{"formula": "CaZrIr", "sg": "P4/nmm", "xc": "DFT (r2SCAN)", "Ir-site V_zz [×10²¹ V/m²]": -1.66, "electric field gradient asymmetry η at the iridium nucleus": 0.00, "absolute value of the nuclear quadrupole coupling constant of iridium [MHz]": 32.7, "Ir NQR frequency ν_NQR (highest line) [MHz]": 16.4}
{"formula": "MnRhIr2", "sg": "P4/mmm", "xc": "r2SCAN + spin-orbit coupling", "m_L(Mn) with spins along the c direction [Bohr magnetons]": 0.047}
{"formula": "hexagonal CrH", "xc": "r2SCAN+D4", "Poisson's ratio of a randomly oriented polycrystal": 0.102}
{"formula": "cubic BaSnO3", "case": "Ba_i", "xc": "r2SCAN with HSE06 band edges", "remark": "further charges may be stable", "trap level E_t − E_v (2+/+) [eV]": 2.48, "trap depth E_c − E_t (2+/+) [eV]": 0.03}
{"formula": "Hf3SnO8", "sg": "P2", "case": "Al_Hf, 1c site (0.5, 0.5, 0), most favorable growth conditions for this defect", "xc": "r2SCAN with HSE06 band edges", "formation energy in the 0 charge state with the Fermi level at the valence band maximum [eV]": 2.03, "formation energy in the -1 charge state with the Fermi level at the valence band maximum [eV]": 3.52}
{"formula": "W3NiIr4", "sg": "I4/mmm", "case": "193Ir Mössbauer parameters", "xc": "DFT (r2SCAN)", "Mössbauer quadrupole splitting of iridium [mm/s]": -0.07, "Ir-site V_zz [×10²¹ V/m²]": -0.46, "electric field gradient asymmetry η at the iridium nucleus": 0.41}
{"formula": "trigonal GeO2(10-11) deposited on Li2Se(110)", "xc": "r2SCAN+rVV10", "work of interfacial separation [J/m^2]": 0.95, "interfacial dipole energy [eV]": 0.68}
{"formula": "V2Pd9Zn", "sg": "P4/mmm", "xc": "r2SCAN + spin-orbit coupling", "m_L(V) with spins along the c direction [Bohr magnetons]": 0.007, "orbital magnetic moment of vanadium with spins along the a axis [Bohr magnetons]": 0.011}
{"formula": "Cu3SbSe3", "sg": "Pnma", "case": "on the r2SCAN structure", "xc": "G0W0@r2SCAN, plus r2SCAN's shift by spin-orbit coupling", "calculated lowest direct bandgap [eV]": 1.40}
{"formula": "CoNi3Ir2", "sg": "Fddd", "xc": "DFT (r2SCAN)", "absolute value of the nuclear quadrupole coupling constant of iridium [MHz]": 45.1, "Ir NQR frequency ν_NQR (highest line) [MHz]": 25.0}
{"formula": "FeNi2Pt6", "sg": "Fmmm", "xc": "r2SCAN + spin-orbit coupling", "magnetic anisotropy constant K [MJ/m³]": 1.45, "magnetic anisotropy energy (MAE) [meV per magnetic atom]": 0.38, "μ₀H_K [T]": 5.2, "magnetic hardness parameter √(K/(μ₀M_s²))": 1.93, "theoretical maximum energy product [kJ/m³]": 97}
{"formula": "CoIrSb2", "sg": "P-3m1", "xc": "DFT (r2SCAN)", "Ir-site V_zz [×10²¹ V/m²]": -13.3, "electric field gradient asymmetry η at the iridium nucleus": 0.03}
{"formula": "MnCuZn2", "sg": "P4/mmm", "xc": "r2SCAN + spin-orbit coupling", "magnetic anisotropy constant K [MJ/m³]": -0.74, "magnetic anisotropy energy (MAE) [meV per magnetic atom]": -0.25}
{"formula": "C15 ZrMo2", "sg": "Fd-3m", "case": "neutral Zr vacancy, Zr-rich", "xc": "DFT (r2SCAN)", "remark": "ends as Mo on Zr's site beside a vacancy of Mo", "ΔM_tot [Bohr magnetons]": 0.0}
{"formula": "h-BN", "sg": "P63/mmc", "case": "C on N's site next to a vacancy of N", "xc": "hybrid DFT (HSE06)", "defect magnetic moment μ in the q = +1 state [Bohr magnetons]": 1}
{"formula": "Mg2Mn3ScS8", "sg": "C2/m", "case": "neutral Mn vacancy, site 2a at 0 0 0, Mn-rich", "xc": "DFT (r2SCAN)", "remark": "ends as Mg on Mn's site beside a vacancy of Mg", "ΔM_tot [Bohr magnetons]": 2.7}
{"formula": "Ni3Ir", "sg": "C2/m", "xc": "r2SCAN + spin-orbit coupling", "orbital moment of Ir with magnetisation in the [0.05 0 1] direction [Bohr magnetons]": 0.067, "orbital moment of Ir with magnetisation in the [1 0 0.16] direction [Bohr magnetons]": 0.062}
{"formula": "CuNb3O8", "sg": "P2_1/c", "case": "Ti_Nb, at (0.49, 0.24, 0.33), Wyckoff 4e, for the growth condition that minimizes the defect's E_f", "xc": "r2SCAN with HSE06 band edges", "remark": "further charges may be stable", "formation energy in the -1 charge state with the Fermi level at the valence band maximum [eV]": 0.48}
{"formula": "YTiGe", "sg": "I4/mmm", "xc": "DFT (PBEsol)", "current-weighted MFP at 300 K [nm]": 2.7, "transport spin polarization P (majority minus minority) [%]": 46}
{"formula": "PtZn3", "sg": "Pmmn", "xc": "DFT (r2SCAN)", "Pt-site V_zz [×10²¹ V/m²]": 5.32, "electric field gradient asymmetry η at the platinum nucleus": 0.77}
{"formula": "fergusonite YNbO4", "sg": "C2/c", "case": "Nb vacancy", "xc": "r2SCAN with HSE06 band edges", "trap level E_t − E_v (3+/2+) [eV]": 0.64}
{"formula": "YPt2Ga3", "sg": "P6/mmm", "xc": "DFT (r2SCAN)", "Pt-site V_zz [×10²¹ V/m²]": -2.53, "electric field gradient asymmetry η at the platinum nucleus": 0.00}
{"formula": "Zn3InGaO6", "sg": "R3m", "xc": "GW (G0W0@r2SCAN)", "calculated energy gap [eV]": 3.47, "experimental value": "Zn3InGaO6 (amorphous): optical gap 2.95 eV (298 K, nominal target composition, film Zn content differs, Tauc plot)"}
{"formula": "19H-SiC", "sg": "P3m1", "case": "electrons", "xc": "r2SCAN + spin-orbit coupling", "Seebeck coefficient (1e+18 cm⁻³ doping, 600 K) [μV K⁻¹]": -558, "Seebeck coefficient (1e+19 cm⁻³ doping, 600 K) [μV K⁻¹]": -361, "Seebeck coefficient (1e+20 cm⁻³ doping, 600 K) [μV K⁻¹]": -177, "Seebeck coefficient (1e+21 cm⁻³ doping, 600 K) [μV K⁻¹]": -53}